Calculated properties

formula & symmetry & system & method & result \\
\hline
Y6MoH6O6 & R-3 & - & r2SCAN+rVV10 & energy of formation -2.25 eV per atom \\
Sc3Hf4Co6 & P4/m & neutral Sc vacancy, Sc-rich & r²SCAN & defect formation energy -0.10 eV \\
MoGa6Al7Sb6As7Se & P1 & - & r2SCAN+rVV10 & energy of formation -0.25 eV per atom \\
Cr₈HgPb₇O₃₂ & P1 & - & r²SCAN & density 6.11 g/cm³; cohesive energy 4.60 eV/atom \\
Hg₂AgBa₂CsTe₂Se₂F₂ & Cm & - & r2SCAN with spin-orbit coupling & spin splitting at the valence edge in r2SCAN 61 meV; linear coefficient of the valence edge's spin splitting in r2SCAN 0.85 eV Å; share of Rashba's pattern in the valence edge's spins in r2SCAN 50 %; share of the valence edge's spins on one axis in r2SCAN 100 %; overall share of the valence edge's spins on one axis in r2SCAN 100 % \\
TiHf₂KN₄ & R-3m & - & r²SCAN & density 8.19 g/cm³; energy above competing phases 79 meV/atom; cohesive energy 6.29 eV/atom; states at Fermi level 0.26 per eV per atom \\
V₂₄Si₂₄SbAs₂₂Te & P4mm & (001) surface & r²SCAN & surface energy 0.75 J/m² \\
W₁₁HfLu₇SbO₄₈ & P1 & - & r²SCAN & shear modulus 20 GPa; Young's modulus 50 GPa \\
PdY₂ & I4/mcm & - & r²SCAN & density 6.15 g/cm³; energy above competing phases 64 meV/atom; cohesive energy 4.68 eV/atom; states at Fermi level 0.98 per eV per atom \\
Nd2Ni2In & P4/mbm & (211) surface, no spin & r²SCAN & surface energy 1.09 J/m² \\
Tl₂Pd₅Y & I4/mmm & - & r²SCAN & net moment 0.00 μB per atom \\
Ti₅ScN₄ & C2/m & - & r²SCAN & net moment 0.00 μB per atom \\
YNaBr₄ & P2/c & (100) surface & r²SCAN & ionization potential 7.73 eV \\
Cu₃TaPo₄ & P-43m & - & r²SCAN & density 8.85 g/cm³; energy above competing phases -18 meV/atom; cohesive energy 3.61 eV/atom \\
W₃HfCl₁₀ & Pnnm & - & HSE06 & calculated band gap 3.84 eV \\
Lu7AgGe4O20 & P1 & - & r²SCAN & volume 13.4 Å³ per atom \\